Computed values

Calculations on a proton bonded to O at the 180° domain wall on (010) in polar orthorhombic (Pca2₁) Hf0.5Zr0.5O2 (cations ordered in alternating (001) layers, Pbca-type wall reversing the tetragonal pattern but keeping polar-layer registry, q = +1 defect on a 3-coordinate O site, (0.25, 0.75, 0.25) in the paraelectric parent cell, one per 53 Å² of wall, switching path with O going through the cation plane) with r2SCAN+rVV10 (remark: not checked against measurements) yield a domain-wall propagation barrier in the absence of the defect, at equal wall area of 0.743 eV.

Calculations on an Y_Hf–V_O pair at the 180° domain wall lying in the (100) plane of the polar o-phase (Pca2₁) of HfO2 (with the tetragonal pattern reversed and the polar layers in register, charge +1, defect at (0, 0, 0) and (0.25, -0.25, -0.25) of the non-polar parent's cell, 3-fold O site, one defect per 51 Å² of wall, wall moving with oxygen crossing the cation plane) with HSE06 on r2SCAN+rVV10 geometries (remark: not checked against measurements) yield a domain-wall propagation barrier in the absence of the defect, at equal wall area of 0.097 eV.

Calculations on Y in place of Hf at the 180° domain wall on (100) in polar orthorhombic (Pca21) Hf0.5Zr0.5O2 (with the tetragonal pattern kept and the polar layers in register, cations ordered in planes that alternate along c, charge -1, defect at (0, 0, 0) of the non-polar parent's cell, one defect per 51 Å² of wall, wall moving with oxygen staying in its cation tetrahedron) with PBEsol on r2SCAN+rVV10 geometries (remark: not checked against measurements; depends on the cell's width) yield a domain-wall propagation barrier in the absence of the defect, at equal wall area of 0.294 eV.

Calculations on a proton bound to O at the head-to-tail 90° domain wall on (101) in tetragonal PbTiO3 (defect at (0.5, 0, 0.5) in the nonpolar prototype cell, charge +1, areal density on the wall of 1 per 89 Å²) with r2SCAN+rVV10 (remark: not checked against measurements; a lower bound) yield a domain-wall propagation barrier in the absence of the defect, at equal wall area of 0.043 eV.

Calculations on V_O point defect at the 180° DW on (010) in o-HfO2 (Pca2_1) (sign-flipped tetragonal distortion, zero polar-layer shift, Pbca-like at the wall, q = +2, defect at x = 0.25, y = 0.75, z = 0.25 of the nonpolar parent cell, 3-fold O site, areal density 1/(53 Å²) on the wall, wall migration with oxygen passing through the plane of cations) with PBEsol on r2SCAN+rVV10 geometries (remark: not checked against measurements) yield a domain-wall propagation barrier in the absence of the defect, at equal wall area of 0.806 eV.

With HSE06 on r2SCAN+rVV10 geometries, we obtain for a vacancy of O at the 180° domain wall on (11-20) in R3c LiNbO3 (the Y wall, charge +2, defect at (0.625, 0.875, 0.25) of the non-polar parent's rhombohedral cell, one defect per 82 Å² of wall) (remark: not checked against measurements) a domain-wall propagation barrier in the absence of the defect, at equal wall area of 0.219 eV.

With r2SCAN on r2SCAN+rVV10 geometries, we obtain for Al substituting for Hf at the 180° domain wall on (010) in ferroelectric orthorhombic (Pca2_1) HfO2 (locally Pbca wall with tetragonal-mode reversal but no polar-layer shift, moving with O going through the metal plane, one q = -1 defect per 53 Å² of wall, located at (0, 0, 0) in the non-polar parent cell) (remark: not checked against measurements) a domain-wall propagation barrier in the absence of the defect, at equal wall area of 0.856 eV.

With r2SCAN+rVV10, we obtain for Si substituting for Hf at the 180° domain wall on (010) in ferroelectric orthorhombic (Pca2_1) HfO2 (with the tetragonal pattern kept and the polar layers in register, at -1% biaxial strain across the polar axis, charge 0, defect at (0, 0, 0) of the non-polar parent's cell, one defect per 53 Å² of wall, wall moving with oxygen staying in its cation tetrahedron) (remark: not checked against measurements) a domain-wall propagation barrier in the absence of the defect, at equal wall area of 0.213 eV.